Simulation summary

Calculations on a H_i-F_i pair in baddeleyite-type HfO2 (net spin 1 μB at charge -1 and 0 μB at charge -2, in a metastable form at charge -1) with HSE06 (remark: one charge is never the lowest (negative U); the pair isn't bound at some charges; such barriers missed their lab check, and real ones can be far lower) yield a classical capture barrier from the configuration-coordinate curves (electron capture at charge -1) of 0.08 eV and a Marcus capture barrier (electron capture at charge -1) of 0.16 eV.
Calculations on Ge on Sc's site at the antiphase boundary on (111) in Al3Sc (Pm-3m) (with a shift of 1/2[1-10]) with r2SCAN (VASP) yield a Bader charge of Ge (on the site nearest the fault plane) of -1.2 e, a shortest Ge-Al distance (on the site nearest the fault plane) of 2.770 Å, a displacement of Ge off its site (on the site nearest the fault plane) of 0.37 Å, a Bader charge of Ge (far from the fault) of -0.9 e, a shortest Ge-Al distance (far from the fault) of 2.740 Å and a displacement of Ge off its site (far from the fault) of 0.19 Å.
With PBEsol ΔSCF on r2SCAN+rVV10 geometries, we obtain for a surface Si atom (bonded to 3 O, and to F of the adsorbate; 1.2 Å below the adsorbate-free surface's top heavy atom) beside reacted hexafluorobutadiene (split into C5H3F5 (with CH3 from the slab, with no bond to the surface) and F (on Si)) on a-SiO2 (4.1 Si-CH3/nm²) (coverage 0.69 per nm²) (remark: its lab check passed, but had no case like this; one small patch, and a learned potential made the glass; other products may be lower) a core-level Si 2p3/2 binding energy (from the vacuum level of the adsorbate-free surface, calibrated to one measured line) of 108.44 eV and a core-level Si 2p3/2 binding-energy shift (relative to the substrate's own line) of 0.61 eV.
With GGA-PBEsol, we obtain for the Σ17(410) symmetric tilt grain boundary with rotation axis [001] in bcc tungsten (remark: not checked against measurements) a work of separation of 5.78 J/m².
Calculations on F-doped SnO2 (P42/mnm, 2.08% of O sites substituted, 1.1×10²¹ cm⁻³) (periodic array of neutral dopants, at the undoped r2SCAN lattice, no spin-orbit coupling) with HSE06 on r2SCAN geometries (remark: not checked against measurements) yield a dopant scattering potential for electrons (rms matrix element times cell volume, between states 0.65 Å⁻¹ apart and 1.50 eV from the band edge) of 38 eV Å³.
Calculations on isolated phosphorus adatom on an unsupported 2H-MoTe2 monolayer with HSE06 (remark: such values missed their lab check) yield a transition level above valence band (0/-1) of 1.34 eV, a transition level below conduction band (0/-1) of 0.23 eV and a transition level relative to the vacuum level (0/-1) of -3.88 eV.
With r2SCAN on r2SCAN+rVV10 geometries, we obtain for a surface Mo atom (bonded to 10 Mo, and to 2 C of the adsorbate; 0.1 Å above the adsorbate-free surface's top heavy atom) beside reacted hexafluorobutadiene (split into C4F4 (on Mo) and 2 × F (on Mo)) on uncovered (110) face of molybdenum (coverage 0.89 per nm²) (remark: other products may be lower) a Bader charge of Mo (ground state) of 0.30 e and a Bader charge of Mo (with the core hole, counting its charge) of -0.17 e.
Calculations on wurtzite ZnO doped with 8.33% Ca on the cation sites (stress-free, one quasi-random Zn44Ca4O48 cell) with r2SCAN+rVV10 (remark: not checked against measurements) yield a lattice constant a of 3.271 Å and a lattice constant c of 5.207 Å.
With PBE0-D3(BJ)//ωB97X-D3(BJ), we obtain for gaseous IrCp(OH2)⁻ (quartet, in loosely held pieces, anion of: aqua(cyclopentadienyl)iridium) an electronic energy of the doublet relative to the quartet of 0.22 eV.
Calculations on the reaction SiMe3(OMe) → C4H11OSi* + H* (by C-H scission, with the H going to the surface's N; SiMe3(OMe) = methoxytrimethylsilane) on TiN(100) (clean surface) (1.16 nm² cell, gas at 10 Pa) with transition-state theory on rev-vdW-DF2//r2SCAN+rVV10 (remark: this method missed its lab check on sticking probabilities; the product can fall back, so it assumes a further step that takes 1 s; with estimated vibrations) yield a log10 of the net rate per site in s⁻¹, ignoring competing reactions (150 °C) of -15.1, a log10 of the net rate per site in s⁻¹, ignoring competing reactions (250 °C) of -15.0, a log10 of the net rate per site in s⁻¹, ignoring competing reactions (350 °C) of -14.9 and a log10 of the net rate per site in s⁻¹, ignoring competing reactions (450 °C) of -14.9.
Calculations on the Σ5 (430)/(100)[001] asymmetric tilt grain boundary in fluorite CoSi2 with r2SCAN + Landauer transport (remark: this method missed its lab check on pure metals' clean boundaries) yield a specific resistance of one spin channel alone (spin up) of 4.65 fΩ m² and a specific resistance of one spin channel alone (spin down) of 5.37 fΩ m².
With r2SCAN+rVV10, we obtain for polar orthorhombic (Pca21) ZrO2 with Ce on 6.25% of the cation sites (clamped to the polar phase's (001) plane at 0% biaxial strain, in its own lowest orientation, one quasi-random Zr30Ce2O64 cell) a volume per cation site of 34.38 Å³ and a mean in-plane stress (positive if tensile) of 0.0 GPa.
Calculations on the band of the Ge-H stretch of GeH bonded to three Ge (one mode per cell) at the reacting site before the step GeH4(g) → GeH3* + H* (at two bonded surface atoms (bare Ge and bare Ge)) on H-terminated Ge(110) (apart from the reaction site) (1.4 nm² cell) with r2SCAN+rVV10 (remark: not checked against measurements; this method's intensities are noisy on Si and Ge, and weak ones by twofold or more) yield an infrared intensity (per cell, field normal to the surface) of 12 km/mol.
Calculations on the Li–Os pair (neutral atoms, isolated) (lowest electronic state found, classical scattering by the repulsive part of the potential, by centre-of-mass energy) with scalar-relativistic r2SCAN (remark: not checked against measurements) yield a momentum-transfer cross section (at 100 eV) of 2.06 Å², a momentum-transfer cross section (at 300 eV) of 1.14 Å², a momentum-transfer cross section (at 1000 eV) of 0.523 Å² and a momentum-transfer cross section (at 3000 eV) of 0.222 Å².
Calculations on Ge_Al in AlN (charge 0, spin 1/2, about Cs symmetry, nucleus: N with 3 Al at 1.86 to 1.89 Å and 1 Ge at 2.00 Å, 2.0 Å from the atom with the most spin) with r2SCAN on HSE06 geometries (remark: this charge is never the stable one) yield a quadrupole coupling eQVzz/h of ¹⁴N of 1.47 MHz and a net spin on the atom (in its Voronoi cell) of 0.133 electrons.
Calculations on the aqueous cleavage of the Si-N bond of SiH3-NHSiH3 (a cluster model of hydrogen-rich nitride or polysilazane) by F⁻ (3 further explicit waters, etchant at 1 mol/L, associative path) with r2SCAN-D4/SMD//B3LYP-D4 (remark: this method missed its lab check; rough, as its top isn't a saddle; ωB97M-V's Si-N barriers are far below those from measured etch rates) yield a Gibbs energy barrier at 25 °C (largest rise from the reactants or any minimum reached first) of 69.9 kJ/mol and a log10 of the Eyring rate per bond in s⁻¹ (25 °C, 1 mol/L of etchant) of 0.5.
With HSE06 (relaxed in HSE06), we obtain for H_i defect in amorphous In-Zn oxide, cation ratio In:Zn = 1:3 (153-atom sample no. 3, Fermi level at the conduction band minimum, against ½H2) (remark: a learned potential made the glass; the activation energy is too high, to judge by measurements) a lowest formation energy plus long-range migration barrier (charge +1) of -0.11 eV.
With DD-r2SCAN, we obtain for a vacancy of O next to a vacancy of Zn in InGaZnO4 (P2/m) (with its cations ordered, in its lowest form at each charge) (remark: not checked against measurements) a relaxation volume (charge +1, Fermi level at the valence band top) of 1.3 Å³ and a relaxation volume (charge +1, Fermi level at the conduction band bottom) of 5.0 Å³.
With ωB97M-V/SMD//B3LYP-D4 with no outer waters, we obtain for [Zn(C6H4O2)(OH)(H2O)]⁻(aq) (distorted tetrahedral, singlet, ligand bound by 2 phenolic O; ligand, in any protonation state: catecholate) a Wiberg bond order from Zn to the ligand's phenolic O of 0.17, a Wiberg bond order from Zn to hydroxide of 0.26 and a Wiberg bond order from Zn to water of 0.09.
Calculations on hexagonal WC (P-6m2, No. 187) with RPBE + Boltzmann transport (remark: the same calculation in r2SCAN missed its lab check) yield a phonon-limited resistivity at 673 K (along a) of 39.7 μΩ cm, a phonon-limited resistivity at 673 K (along c) of 38.8 μΩ cm and a phonon-limited resistivity at 673 K (averaged over directions) of 39.4 μΩ cm.
Calculations on silicon diffusion by exchange with a vacancy in tetragonal Mo2N (I41/amd, No. 141) (on Mo's site, paired with a vacancy of Mo) with r²SCAN (remark: not checked against measurements; the host's order may not be its lowest; the perfect host can distort, which makes this less sure; may not be converged with the cell's size) yield a solute-vacancy binding energy (positive if they attract) of 0.06 eV.
With HSE06 on r2SCAN geometries, we obtain for an O atom (bonded to 2 In and 1 Ga; 3.38 Å from the defect) at interstitial H (charge -1; as a hydroxyl; nearest metals Ga at 2.5 Å, Ga at 2.6 Å, Ga at 2.9 Å, Ga at 3.0 Å and Zn at 3.2 Å) in amorphous indium gallium zinc oxide with an atomic ratio of In:Ga:Zn = 1:2:1 (remark: such values missed their lab check; a learned potential made the glass; metals trap two of the electrons, and in HSE06 such forms are almost never as stable as charge +1) a quadrupole coupling C_Q of ¹⁷O of 5.34 MHz.
With harmonic transition-state theory on optB88-vdW//rev-vdW-DF2, we obtain for the reaction Ru(cymene)(chd)* → Ru(cyclo[C(C(CH3)2)CHCHC(CH3)CHCH])(chd)* + H* on Ru(0001) precovered with 0.6 cymene per nm² (1.59 nm² cell, chd: 1,3-cyclohexadiene, cymene: p-cymene) (remark: the same calculation in rev-vdW-DF2 missed its lab check on clean surfaces' barriers; any barrier to entering the layer is left out; may be too fast, as any rise to the separated fragments isn't counted) a log10 of the reaction probability per collision from the gas (300 °C, if the layer doesn't block it) of 0.0.
Calculations on an O atom (neighbours Zn at 1.98 Å (which has 4 O), Zn at 2.03 Å (4 O), In at 2.18 Å (6 O), In at 2.23 Å (6 O)) in amorphous indium gallium zinc oxide with an atomic ratio of In:Ga:Zn = 2:1:2 (defect-free, quenched sample 2, 1 eV broadening, energy scale calibrated to ZnO's measured peak) with r2SCAN with a full core hole (remark: not checked against measurements; a learned potential made the glass) yield a peak cross-section of the O K-edge absorption (1st of 2 peaks) of 1.02 Mb and a peak cross-section of the O K-edge absorption (2nd of 2 peaks) of 0.97 Mb.